Simulation summary

Compound, Space group, Case, Functional, Remark, Effective mass of electrons [m_0]
CdMgLi2As2, No. 115, -, rMGGAC, -, 0.31
Y4Ag4Se3STe4, Pm, -, PBEsol, doubtful, 0.63
Ga2SrTe4, No. 66, -, PBEsol, doubtful: the gap is so narrow that the bands may be inverted, 0.20
C9H7N3OTe, P-1, -, r2SCAN+D3(BJ), -, 3.29
HgMg2S2Te, No. 44, -, r2SCAN, -, 0.21
Ca2Cu2ZnO2S2, I4/mmm, +3% biaxial strain in the (100) plane, r2SCAN, -, 0.24
Hf2FeKO6, No. 38, -, r2SCAN, not the ground state; doubtful, 5.09
cubic perovskite NiAgF3, No. 221, -, PBEsol, -, 0.44
ZnAs2F12, No. 2, -, optB88-vdW, -, 0.76
SiCl2F3I, No. 64, at 0.5 GPa, r2SCAN+D3(BJ)-ATM, -, 1.66
C7H5IO2, P21, at 4.5 GPa, r2SCAN+D3(BJ), doubtful, 1.81
silicon diselenide, No. 164, -, TASK, -, 0.35